Simulation summary

[r²SCAN] Al1 Ga3 O6 in R3̄: volume = 9.3 Å³ per atom
[r²SCAN] Os4 Ta1 Ti5 in P4/mmm: formation energy = -0.64 eV per atom
[AFQMC on cohesion (against r²SCAN)] Ga2 S1 Si1 in I4̄2d: correction by AFQMC to the cohesive energy = 0.09 eV per atom
[r²SCAN] B8 O1 in Cm, (001) facet (remark: may be polar): surface energy = 2.64 J/m²
[r²SCAN] GaZr3N2 in P63/mmc: density = 6.99 g/cm³, energy above competing phases = 65 meV/atom, cohesive energy = 6.39 eV/atom, states at Fermi level = 0.46 per eV per atom
[the RPA on formation and cohesion (on r²SCAN's orbitals)] Al2 Ca1 O4 in P2₁/m: formation energy by the RPA = -3.40 eV per atom, cohesive energy by the RPA = 5.95 eV per atom [experimental value: Al2 Ca1 O4 (P21/c): formation enthalpy = -2326.3 kJ/mol (298.15 K)]
[r²SCAN] Al1 H4 K1 in Pnma, (210) facet: ionization potential = 6.85 eV
[r²SCAN] Mn3 Os1 V4 in Pmmm, (112) facet: work function = 4.59 eV